Simulation summary

D019 Ti3Ga (P63/mmc), +4.5% shear strain between [11-20] and [0001] / PBE / theoretical band gap: 0.00 eV
SnSi5C6 (P3m1) / PBE / volume: 11.5 Å³/atom